rev-vdW-DF2//r²SCAN+rVV10 run on bare Rh(111), reaction CCTBA → CO* + C11H10Co2O5* (dissociative adsorption), 0.99 nm² cell (remark: not checked against measurements; its electronic state is in doubt; r2SCAN+rVV10's magnetism here may be an artefact) finished: adsorption energy before reaction (negative if bound) = -4.13 eV, reaction energy (from the separated reactants to the product, at the best site found) = -3.46 eV
ωB97M-V//r²SCAN+rVV10 run on ZrO2(-111) (monoclinic phase, bare surface), etch step *ZrBr + HBr(g) → *ZrBr-Br + H (on 1 O), where Br is shared with Zr (HBr splitting its H-Br bond; once the site has reacted with 1 HBr), 1.33 nm² supercell (remark: not checked against measurements) finished: adsorption energy before reaction (negative if bound) = -0.58 eV
rev-vdW-DF2//r²SCAN+rVV10 run on amorphous SiO2 (1.4 free OH per nm²), ligand transfer O* + PF5 → O-PF4* + F*, which hands F to a top Si atom (originally bonded to 4 O), 1.45 nm² supercell (remark: not checked against measurements; one patch of a glass that a learned potential made; the site is in a strained three-membered ring; the surface is metastable, as it has a lower form) finished: adsorption energy before reaction (negative if bound) = -0.44 eV
r²SCAN+rVV10 run on fluorinated α-Al2O3(0001) with 10.2 F/nm², ligand transfer F* + Zn(CH3)2 → CH3* + ZnF(CH3), which hands CH3 to a top Al atom (originally bonded to 2 O and 2 F), 1.37 nm² supercell (remark: not checked against measurements; the starting site has a lower form) finished: adsorption energy before reaction (negative if bound) = -0.69 eV, reaction energy (from the separated reactants to the separated products) = 0.56 eV, reaction energy (from the separated reactants to the adsorbed products, before desorption) = -0.63 eV, desorption energy of the gaseous product = 1.20 eV
r²SCAN+rVV10 run on InAs(111)B-2×2 free of foreign adsorbates, reaction HCl(g) → Cl* + H* (dissociative adsorption) at two atoms of one trimer (bare As and bare As), 1.92 nm² supercell (remark: not checked against measurements) finished: adsorption energy before reaction (negative if bound) = -0.29 eV, reaction energy (from the separated reactants to the product) = 0.94 eV, reaction energy (from the separated reactants to the product, at the best site found) = 0.94 eV
rev-vdW-DF2//r²SCAN+rVV10 run on LaF3(0001), ligand transfer F* + SiHCl3 → Cl* + SiHFCl2, which hands Cl to a top La atom (originally bonded to 9 F), 1.33 nm² supercell (remark: not checked against measurements; other bonds change too) finished: adsorption energy before reaction (negative if bound) = -0.54 eV, reaction energy (from the separated reactants to the separated products) = -0.55 eV, reaction energy (from the separated reactants to the adsorbed products, before desorption) = -0.91 eV, desorption energy of the gaseous product = 0.35 eV
r²SCAN+rVV10 run on α-AlF3(01-12) at its sixfold site, ligand transfer F* + Si(CH3)3(NMe2) → NMe2* + SiF(CH3)3, which hands NMe2 to a top Al atom (originally bonded to 6 F), 1.92 nm² cell (remark: not checked against measurements) finished: adsorption energy before reaction (negative if bound) = -1.56 eV, reaction energy (from the separated reactants to the separated products) = 0.21 eV, reaction energy (from the separated reactants to the adsorbed products, before desorption) = -1.42 eV, desorption energy of the gaseous product = 1.63 eV, reaction energy (from the separated reactants to the separated products, in the surface's lowest form found) = 0.00 eV
HSE06-D3(BJ)//r²SCAN+rVV10 with a ωB97M-V cluster correction run on Ge(100)(2×1) with two H atoms per dimer (one on each Ge), etch step (*Ge)2(*GeH)GeH + HF(g) → (*Ge)2GeHF + *GeH2 (HF breaking the Ge-Ge dimer bond), cell area 1.28 nm² (remark: not checked against measurements) finished: adsorption energy before reaction (negative if bound) = -0.21 eV